DFT results

Compound & Symmetry & Case & Functional & Average bond length from Ag to its 2 closest atoms [angstrom] \\
\hline
Li2AgAuP4 & P1 & SL with (m, n) = (2, 2) & DFT-PBEsol & 2.422 \\